Simulation summary

crystal; method; remark; result
MoSeTe/ZrSSe bilayer; r2SCAN+rVV10 with HSE06 band edges; "unreliable, as it has next to no gap; this method failed a lab check: barrier for holes"; E_v(bottom layer) - E_v(top layer) -1.08 eV
InOCl/PtSSe bilayer; r2SCAN+rVV10 with HSE06 band edges; -; E_c(top layer) - E_c(bottom layer) -0.546 eV
ZrGe(110)/CdP2(100); r2SCAN+rVV10; this method failed a lab check: work of separation; work of separation (WoS) 1.23 J m⁻²
MoxW1−xS2 (x = 0.5)/WTe2 bilayer; r2SCAN+rVV10; -; "interfacial binding energy (E_b) 17.7 meV Å⁻²; interface spacing 3.64 Å; dipole-induced potential step at the interface 0.103 eV"
Fm-3m Al(100) on R-3m AgScO2(01-12); r2SCAN+rVV10; this method failed a lab check: work of separation; work of separation (WoS) 1.84 J m⁻²
Sc5Si3(10-10)/La2O2Se(01-11); r2SCAN+rVV10; -; "shortest interatomic distance across the interface 2.12 Å; interfacial dipole shift 0.727 eV"
Pm-3m KMgH3(110) on I-42d CuInSe2(110); r2SCAN+rVV10; -; "work of separation (WoS) 0.926 J m⁻²; shortest interatomic distance across the interface 1.60 Å; interfacial dipole shift -1.79 eV"
Al3Ni on amorphous Al2O3; r²SCAN; a learned potential made the glass; "vacuum work function of the electrode cleaved from the insulator 4.16 eV; unrelaxed W_sep 1.52 J m⁻²"
hexagonal MoTe2(0001)/SrS(100); r2SCAN+rVV10 with HSE06 band edges; -; "E_v(film) - E_v(substrate) 0.277 eV; E_c(film) - E_c(substrate) -1.93 eV"
cubic HfO2(111)/MgSiAs2(100); r2SCAN+rVV10 with HSE06 band edges; -; "E_v(film) - E_v(substrate) -4.02 eV; E_c(film) - E_c(substrate) -0.340 eV"
La10Si8O3(10-10)/Ru(0001); r2SCAN+rVV10; -; "work of separation (WoS) 3.36 J m⁻²; shortest interatomic distance across the interface 2.40 Å; work function of the film minus that of the substrate -2.14 eV"
WC(11-20)/Fe2O3(01-12); r2SCAN+rVV10; this method failed a lab check: work of separation; work of separation (WoS) 3.83 J m⁻²
Cu(111) on NaF(110) (rock salt structure); r2SCAN+rVV10; -; equilibrium interface separation d_eq 2.44 Å
LuMg(111) on top of MoSe2(0001); r2SCAN+rVV10 with HSE06 band edges; this method failed a lab check: a barrier's change between two metals on one substrate; "n-type SBH 0.479 eV; p-type SBH 0.922 eV"
Ir2Si(001)/β-W(100), coincidence cell 2; r2SCAN+rVV10; -; "work of separation (WoS) 5.55 J m⁻²; shortest interatomic distance across the interface 2.45 Å; work function of the film minus that of the substrate -0.214 eV"
Ag2SO4(011)/GaAs(110); r2SCAN+rVV10; -; "work of separation (WoS) 1.13 J m⁻²; shortest interatomic distance across the interface 1.97 Å; interfacial dipole shift -0.521 eV"